{"formula": "trigonal La2Pd3Zn6", "sg": "P31m", "case": "V_La^0 center, cell size N_atoms = 33", "xc": "DFT-r2SCAN", "mean outward shift of the defect site's first shell of neighbours [Å]": -0.046, "largest shift of a host atom [Å]": 0.215}
{"formula": "In2Ga3As3Sb2", "sg": "I-4m2", "case": "neutral Ga-on-In antisite, 30-atom cell", "xc": "DFT-r2SCAN", "mean outward shift of the defect site's first shell of neighbours [Å]": -0.142, "largest shift of a host atom [Å]": 0.148}
{"formula": "tetragonal Rh2Pt3", "sg": "I4/mmm", "case": "V_Pt^0 center (next to 4 Pt and 8 Rh), cell size N_atoms = 45", "xc": "DFT-r2SCAN", "mean outward shift of the defect site's first shell of neighbours [Å]": -0.076, "largest shift of a host atom [Å]": 0.097}
{"formula": "MgCd2Zn3Se6", "sg": "P3m1", "case": "neutral Cd vacancy (site 2 of 2), 36-atom cell", "xc": "DFT-r2SCAN", "mean outward shift of the defect site's first shell of neighbours [Å]": -0.232, "largest shift of a host atom [Å]": 0.275}
{"formula": "monoclinic In6GaAs5Sb2", "sg": "Cm", "case": "As_In^0 center (site 5 of 6), cell size N_atoms = 42", "xc": "DFT-PBEsol", "mean outward shift of the defect site's first shell of neighbours [Å]": -0.029, "largest shift of a host atom [Å]": 0.051}
{"formula": "monoclinic YPd4Zn8", "sg": "C2/m", "case": "Zn_Pd^0 center, cell size N_atoms = 26", "xc": "DFT-r2SCAN", "mean outward shift of the defect site's first shell of neighbours [Å]": -0.011, "largest shift of a host atom [Å]": 0.131}
{"formula": "monoclinic Cu2HgSiS2Se2", "sg": "C2", "case": "Si_Cu^0 center, cell size N_atoms = 32", "xc": "DFT-r2SCAN", "mean outward shift of the defect site's first shell of neighbours [Å]": 0.071, "largest shift of a host atom [Å]": 0.770}
{"formula": "rhombohedral MgIn2GeO6", "sg": "R3", "case": "Mg_In^0 center (site 1 of 2), cell size N_atoms = 40", "xc": "DFT-r2SCAN", "mean outward shift of the defect site's first shell of neighbours [Å]": -0.038, "largest shift of a host atom [Å]": 0.072}
{"formula": "ScAl2P3", "sg": "P-6m2", "case": "neutral Al-on-Sc antisite, 24-atom cell", "xc": "DFT-r2SCAN", "mean outward shift of the defect site's first shell of neighbours [Å]": -0.036, "largest shift of a host atom [Å]": 0.036}
{"formula": "Sn3GeSSe7", "sg": "P3m1", "case": "neutral Sn vacancy (site 1 of 3), 48-atom cell", "xc": "r²SCAN+D3(BJ)", "mean outward shift of the defect site's first shell of neighbours [Å]": -0.391, "largest shift of a host atom [Å]": 2.172}
{"formula": "rhombohedral Hf4NbCN4", "sg": "R3m", "case": "V_N^0 center (site 2 of 4), cell size N_atoms = 30", "xc": "DFT-r2SCAN", "mean outward shift of the defect site's first shell of neighbours [Å]": 0.017, "largest shift of a host atom [Å]": 0.042}
{"formula": "orthorhombic MgCd3SeTe3", "sg": "Pmm2", "case": "V_Te^0 center (site 1 of 3), cell size N_atoms = 32", "xc": "DFT-r2SCAN", "mean outward shift of the defect site's first shell of neighbours [Å]": -0.253, "largest shift of a host atom [Å]": 0.906}